m-ZrO2(-111) surface, modified from bare by replacing O with 2 F (0.8 nm⁻²), recoil ejection of ZrF from the surface, kick along the outward surface normal applied to ZrF as a unit, bridging ligands included, 5 Zr-O, 1 Zr-F and 1 F-Zr surface bonds, Zr 1.15 Å beneath the topmost atom, 1.33 nm² supercell, T = 0 K; r2SCAN molecular dynamics (remark: not checked against measurements; may be off, as the trajectory didn't conserve energy well); outward E_kin of ZrF2O after escape (estimate for 21.11 eV recoil): 0.33 eV